First-principles data

According to r²SCAN molecular dynamics, the recoil ejection of H from the surface of MoS2 monolayer with 1.4 added H atoms/nm² (1.239 eV primary knock-on atom H in the topmost position, 1 H–S bond to the slab, directed along the normal toward vacuum, 1.40 nm² cell, 0 K, one simulation) has a largest force drawing H back toward the surface of 1.82 eV/Å, a H rise at F_max of 0.44 angstrom, an off-normal flight angle at the point of H escape of 33 °, a kinetic energy of H parallel to the surface at the moment of escape of 0.04 eV, a slab kinetic energy as the H atom clears the surface of 0.15 eV and a greatest atomic displacement in the substrate at the instant the recoiling H escapes of 0.11 angstrom. According to r²SCAN molecular dynamics, the recoil ejection of H from the surface of Ge(100)-(2×1), with one OH and one H on each dimer, and every OH on the same side of the row (kick along the outward normal to the H atom, which has 1 H-Ge bond to the surface and lies 0.66 Å below the highest atom, 1.28 nm² cell at 0 K, one trajectory after a recoil of 3.303 eV) has a largest force drawing H back toward the surface of 2.66 eV/Å, a H rise at F_max of 0.53 angstrom, an off-normal flight angle at the point of H escape of 28 °, a kinetic energy of H parallel to the surface at the moment of escape of 0.05 eV, a slab kinetic energy as the H atom clears the surface of 0.03 eV and a greatest atomic displacement in the substrate at the instant the recoiling H escapes of 0.04 angstrom.